Calculated properties

formula & space group & case & method & remark & result \\
\hline
Al3AsP2 & P21 & carbon-for-phosphorus substitution (CP) (site 2 of 2), 1 in 16 & HSE06 & doubtful: it includes the strain energy of another functional's geometry & substitution energy 3.08 eV \\
GaNi4Ta(0 1 0) surface & C2/m & 11.7 Å film & r²SCAN+rVV10 & doubtful: it includes the strain energy of another functional's geometry & surface energy 2.89 J/m2 \\
O3PTl(0 0 1) surface & P21/c & 12.1 Å film & r²SCAN+rVV10 & - & ionization energy 6.90 eV \\
BaCaTe4(1 0 0) surface & P4/nbm & 13.8 Å film & LDA & - & ionization energy 4.48 eV \\
AlCuNbNi(1 1 0) surface & F-43m & 10.6 Å film & r2SCAN & - & density of states within about 0.2 eV of the Fermi level 0.454 states/eV per atom \\
Ag2GaZn8(1 0 0) surface & C2/m & 13.4 Å film & PBEsol & - & work function 4.26 eV \\
K2S2O5 & P21/m & - & HISS & - & calculated band gap 5.55 eV \\
Al8NP7 & P-4m2 & neutral oxygen interstitial defect (O_i), 64-atom cell, from the pure elements & r2SCAN & - & formation energy -2.10 eV \\
Co2P2Ta & P-3m1 & tellurium-for-phosphorus substitution (TeP), 1 in 12 & r2SCAN & - & lattice constant a 3.627 Å; lattice constant c 5.871 Å; mean distance from the doped site to its 4 nearest neighbours 2.382 Å; change in volume per atom 3.260 % \\
Al2CuLiSe4 & I-42m & - & LDA & - & calculated widest gap near the Fermi level 1.273 eV; calculated gap between filled and empty levels 1.273 eV \\
HfInSc2(1 1 0) surface & P4/mmm & 6.9 Å film & PBEsol & - & surface energy 1.37 J/m2 \\
As2Nb5P4Ta & P1 & neutral arsenic on the niobium site (AsNb) (site 3 of 5), 48-atom cell & HISS & - & calculated gap between filled and empty levels 0.000 eV \\